DFT results

LiNaPRb (R3m, No. 160)
functional: HSE
density: 2.134 g/cm³
mean distance to the nearest neighbour: 2.870 Å
lattice constant a: 4.619 Å
lattice constant c: 18.50 Å
mean distance from the P site to its 6 nearest neighbours: 2.745 Å

HfS3SeSn (Cm, No. 8)
functional: r2SCAN+D3(BJ)
density: 5.559 g/cm³
mean distance to the nearest neighbour: 2.581 Å
lattice constant a: 6.380 Å
lattice constant b: 3.683 Å
lattice constant c: 12.01 Å
β of the conventional cell: 90.00 °

CoZn2Zr3 (P4/mmm, No. 123)
functional: r²SCAN
remark: not the ground state; doubtful
density: 7.340 g/cm³
mean distance to the nearest neighbour: 2.814 Å
lattice constant a: 3.264 Å
lattice constant c: 9.840 Å
mean distance from the Co site to its 8 nearest neighbours: 2.762 Å

LaMg4Zn3 (P4/mmm, No. 123)
functional: r²SCAN
density: 3.999 g/cm³
mean distance to the nearest neighbour: 2.747 Å
lattice constant a: 4.472 Å
lattice constant c: 8.975 Å
mean distance from the Zn site to its first shell of neighbours: 2.683 Å

Ti3Mo3N4 (P4mm)
functional: GGA-PBEsol
density: 7.496 g/cm³
mean distance to the nearest neighbour: 2.074 Å
lattice constant a: 2.952 Å
lattice constant c: 12.40 Å
mean distance from the Ti site to its 5 nearest neighbours: 2.086 Å

Cd2Se5Sn4Te (P3m1, No. 156)
functional: r²SCAN
density: 6.324 g/cm³
mean distance to the nearest neighbour: 2.940 Å
lattice constant a: 4.245 Å
lattice constant c: 20.56 Å
mean distance from the Cd site to its 6 nearest neighbours: 2.924 Å

InAlBSb3 (P3m1)
functional: r²SCAN
density: 5.217 g/cm³
mean distance to the nearest neighbour: 2.521 Å
lattice constant a: 4.232 Å
lattice constant c: 10.63 Å
mean distance from the Sb site to its first shell of neighbours: 2.618 Å

MoRhTa2 (P4/mmm, No. 123)
functional: r²SCAN
density: 14.31 g/cm³
mean distance to the nearest neighbour: 2.757 Å
lattice constant a: 3.218 Å
lattice constant c: 6.283 Å
mean distance from the Rh site to its 8 nearest neighbours: 2.780 Å

CoGeLa2 (R3m, No. 160)
functional: r²SCAN
density: 5.774 g/cm³
mean distance to the nearest neighbour: 2.725 Å
lattice constant a: 4.202 Å
lattice constant c: 23.10 Å
mean distance from the Ge site to its 3 nearest neighbours: 2.426 Å

GaN5Y4 (Immm, No. 71)
functional: HSE
density: 6.044 g/cm³
mean distance to the nearest neighbour: 2.334 Å
lattice constant a: 3.365 Å
lattice constant b: 4.841 Å
lattice constant c: 16.71 Å
mean distance from the Y site to its 6 nearest neighbours: 2.406 Å

stannite-type Cu2FeGeSe4
functional: r²SCAN
density: 5.483 g/cm³
mean distance to the nearest neighbour: 2.404 Å
lattice constant a: 5.607 Å
lattice constant c: 11.01 Å
mean distance from the Fe site to its 4 nearest neighbours: 2.443 Å
measured: density = 5.47 g/cm³ (tetragonal, calculated from X-ray cell), a = 5.591 Å (tetragonal)

Ta4CoSi (I422)
functional: r²SCAN
density: 14.30 g/cm³
mean distance to the nearest neighbour: 2.578 Å
mean distance from Si to its 10 nearest neighbours: 2.597 Å
mean distance from Co to its 10 nearest neighbours: 2.597 Å

CaSe3 (Cmcm, No. 63)
functional: r²SCAN
density: 4.231 g/cm³
mean distance to the nearest neighbour: 2.540 Å
lattice constant a: 8.238 Å
lattice constant b: 9.568 Å
lattice constant c: 5.517 Å
mean distance from Ca to its 10 nearest neighbours: 3.198 Å

B2In2P3Sb (R3m, No. 160)
functional: r²SCAN
density: 4.794 g/cm³
mean distance to the nearest neighbour: 2.187 Å
lattice constant a: 3.817 Å
lattice constant c: 38.36 Å
mean distance from the In site to its first shell of neighbours: 2.467 Å

PtRu3Sc2 (R-3m, No. 166)
functional: r²SCAN
density: 9.903 g/cm³
mean distance to the nearest neighbour: 2.710 Å
lattice constant a: 5.086 Å
lattice constant c: 13.21 Å
mean distance from the Ru site to its 12 nearest neighbours: 2.817 Å

BiKLi2 (Pmmn, No. 59)
functional: GGA-PBEsol
density: 3.850 g/cm³
mean distance to the nearest neighbour: 3.023 Å
lattice constant a: 4.843 Å
lattice constant b: 7.104 Å
lattice constant c: 6.567 Å
mean distance from the Bi site to its 6 nearest neighbours: 2.856 Å